DFT (r2SCAN) gives a (10-14)-oriented surface of NiHfB2O6 [R-3, rhombohedral] a surface energy of 1.08 J/m^2.
DFT (r2SCAN) gives Ca4Ba3H12Br2 [P-6, hexagonal] a formation energy of -0.88 eV per atom.
DFT (r2SCAN) predicts that Zr4W3Mo3Re2 [P-6m2] has a net magnetic moment μ of 0.00 μB/atom.
r2SCAN+rVV10 gives InScTe2 [R-3m, rhombohedral] an average volume per atom of 30.1 Å³ per atom.